Computed values

| Compound | Symmetry | System | Functional | Result |
|---|---|---|---|---|
| Ti$_2$NSb | P6$_3$/mmc, hexagonal | (10$\bar{1}$0) surface plane, 13.9 Å thick film | HSE06 | work function 3.46 eV |
| manganese aluminum (MnAl) | Pm$\bar{3}$m, cubic | - | PBEsol+DMFT | largest lasting moment of a d shell in the paramagnet 2.507 μB; largest instantaneous moment of a d shell 2.925 μB |